* AuHf4Te8 (space group P3m1): r2SCAN net magnetization 0.0 μB per atom
* BiAsSe3 (space group P2_1/c): r2SCAN+D4 net magnetization 0.0 μB per atom
* Sr2PBr (space group R-3m): r2SCAN+rVV10 net magnetization 0.0 μB per atom
* Mg2Pt3O8 (space group P4_332): r2SCAN net magnetization 0.0 μB per atom
* Li2Y2Ge3 (space group Cmcm): r2SCAN net magnetization 0.0 μB per atom
* KYS2 (space group R-3m): r2SCAN+rVV10 net magnetization 0.0 μB per atom
* Ag2InGaSe2S2 (space group C2): r2SCAN+rVV10 net magnetization 0.0 μB per atom
* CsSeS (space group P2_1/c): r2SCAN+rVV10 net magnetization 0.0 μB per atom
* NdPt3Be2 (space group P6/mmm): r2SCAN (remark: 4f moments left out) net magnetization 0.0 μB per atom
* RuC16S7F48 (space group Cm): r2SCAN+rVV10 (remark: the magnetic order is undecided) net magnetization 0.0 μB per atom
* NbSe (space group I41md): r2SCAN+rVV10 net magnetization 0.0 μB per atom
* Ba25PbF54 (space group Imm2): r2SCAN net magnetization 0.0 μB per atom
* NdYSeS2 (space group Pnma): HSE06+D3 (remark: 4f moments left out) net magnetization 0.0 μB per atom
* Be7Ge8SiP16 (space group P-4): r2SCANh net magnetization 0.0 μB per atom
* Lu3CuO6 (space group P-1): r2SCAN+U+rVV10 net magnetization 0.0 μB per atom
* Pt (space group P63/mmc): LDA net magnetization 0.0 μB per atom
* Cu2Al4S7 (space group C2): HSE06 net magnetization 0.0 μB per atom
* ordered Cs0.5Rb0.5InSbTe (space group P2_1/c): r2SCAN+rVV10 net magnetization 0.0 μB per atom
* Co3Ni2Al5 (space group R-3m): r2SCAN net magnetization 0.3 μB per atom
* CsLiWSe4 (space group I-4): r2SCAN+rVV10 net magnetization 0.0 μB per atom
* TbYAs2 (space group P4/mmm): r2SCAN+rVV10 (remark: 4f moments left out) net magnetization 0.0 μB per atom
* RbFe12Co14Ga4 (space group Cmcm): r2SCAN (remark: the magnetic order is undecided) net magnetization 1.9 μB per atom
* TiVMoN3 (space group R3): r2SCAN net magnetization 0.0 μB per atom
* CaZr(AsO4)2 (space group I-4m2): HSE06 net magnetization 0.0 μB per atom
* Lu3TaV7SiO24 (space group P1): HSE06 net magnetization 0.0 μB per atom
* MgV2O5 (space group Cmcm): r2SCAN+U+rVV10 net magnetization 0.0 μB per atom
* Tl2GaCl9 (space group C222_1): r2SCAN+rVV10 net magnetization 0.0 μB per atom
* Ni4In2RhSbO12 (space group R3): r2SCAN (remark: the magnetic order is undecided) net magnetization 0.3 μB per atom
* GaSn3I5Cl4 (space group P-3): HSE06+D3 net magnetization 0.0 μB per atom
* CoNi3Ge4 (space group Pm): r2SCAN (remark: the magnetic order is undecided) net magnetization 0.0 μB per atom
* Cs2Mn2ZnAlAs4 (space group C222): r2SCAN (remark: the magnetic order is undecided) net magnetization 0.9 μB per atom
* RbBaScWO6 (space group F-43m): r2SCAN net magnetization 0.0 μB per atom